CH2O2·HF in Pnma | r²SCAN+rVV10 | n(F 2p) per atom summed over filled states 5.6 | centroid of the occupied F 2p PDOS (E_VBM = 0) -2.36 eV
MgV2Te2O10 in P-1 | DFT-r2SCAN | n(O 2p) per atom summed over filled states 4.9 | centroid of the occupied O 2p PDOS (E_VBM = 0) -2.82 eV
Co5NiGa6 in Cmmm | DFT-r2SCAN | n(Co 3d) per atom summed over filled states 8.0 | mean energy of the filled cobalt 3d states measured from the Fermi level -1.99 eV | n(Ni 3d) per atom summed over filled states 8.9 | mean energy of the filled nickel 3d states measured from the Fermi level -2.38 eV | n(Ga 4s) per atom summed over filled states 1.0 | mean energy of the filled gallium 4s states measured from the Fermi level -7.90 eV
Zn4Ga3Al in C2/m | DFT-r2SCAN | n(Al 3p) per atom summed over filled states 2.5 | mean energy of the filled aluminum 3p states measured from the Fermi level -3.68 eV
CuInSn in F-43m | DFT-r2SCAN | n(Sn 5s) per atom summed over filled states 1.4 | mean energy of the filled tin 5s states measured from the Fermi level -7.30 eV | n(Sn 5p) per atom summed over filled states 2.7 | mean energy of the filled tin 5p states measured from the Fermi level -3.37 eV
Ba3InO in Pm-3m | r²SCAN+rVV10 | n(Ba 5p) per atom summed over filled states 5.9 | mean energy of the filled barium 5p states measured from the Fermi level -13.96 eV | n(In 5s) per atom summed over filled states 1.6 | mean energy of the filled indium 5s states measured from the Fermi level -4.73 eV | n(In 5p) per atom summed over filled states 3.3 | mean energy of the filled indium 5p states measured from the Fermi level -0.60 eV
Ca3Ag3Zn8 in Immm | DFT-r2SCAN | n(Ag 4d) per atom summed over filled states 9.9 | mean energy of the filled silver 4d states measured from the Fermi level -5.09 eV | n(Zn 3d) per atom summed over filled states 10 | mean energy of the filled zinc 3d states measured from the Fermi level -7.49 eV
Ag2Au2In in C2/c | DFT-r2SCAN | n(Ag 4d) per atom summed over filled states 9.8 | mean energy of the filled silver 4d states measured from the Fermi level -4.91 eV | n(Au 5d) per atom summed over filled states 9.7 | mean energy of the filled gold 5d states measured from the Fermi level -4.65 eV | n(In 5s) per atom summed over filled states 1.4 | mean energy of the filled indium 5s states measured from the Fermi level -6.05 eV
Sr6IrPt in Amm2 | r²SCAN+rVV10 | n(Ir 5d) per atom summed over filled states 8.9 | mean energy of the filled iridium 5d states measured from the Fermi level -1.69 eV | n(Pt 5d) per atom summed over filled states 9.6 | mean energy of the filled platinum 5d states measured from the Fermi level -2.87 eV
MoFeAs in Pnma | DFT-r2SCAN | n(As 4p) per atom summed over filled states 3.6 | mean energy of the filled arsenic 4p states measured from the Fermi level -5.47 eV
Ca5Ga2Ge5 in C2/m | DFT-r2SCAN | n(Ga 4s) per atom summed over filled states 1.2 | mean energy of the filled gallium 4s states measured from the Fermi level -7.19 eV | n(Ga 4p) per atom summed over filled states 2.5 | mean energy of the filled gallium 4p states measured from the Fermi level -3.42 eV | n(Ge 4s) per atom summed over filled states 1.6 | mean energy of the filled germanium 4s states measured from the Fermi level -8.12 eV
Hf4Ti2C3S3 in C2/c | DFT-r2SCAN | n(Hf 5d) per atom summed over filled states 3.0 | n(Ti 3d) per atom summed over filled states 2.8 | mean energy of the filled titanium 3d states measured from the Fermi level -3.00 eV | n(C 2p) per atom summed over filled states 3.4 | mean energy of the filled carbon 2p states measured from the Fermi level -3.90 eV | n(S 3p) per atom summed over filled states 4.6